Simulation summary

Q: What does rev-vdW-DF2 give for the reaction MoHF4* + H* → MoF4* + H2* on Mo(110) (remark: this method missed its lab check; only an estimate, as no saddle converged)?
A: The activation barrier with respect to the separately adsorbed reactants is 0.50 eV.

Q: What does r2SCAN+rVV10//rev-vdW-DF2 give for the reaction Rh(acac)(CO)2* + O* → Rh(CO)2* + CH3C(O)2CHC(CH3)O* on Rh(211) precovered with 7.9 O per nm² (1.78 nm² cell, acac: acetylacetonate) (remark: the same calculation in rev-vdW-DF2 missed its lab check on clean surfaces' barriers; the surface itself rearranges; the layer rearranges into a higher form than its reference, and a lower one may exist; the barrier may be too low, as DFT didn't follow the whole path; DFT didn't follow the whole path; the slab's lower magnetic state isn't used)?
A: The activation barrier with respect to the separately adsorbed reactants is 1.04 eV.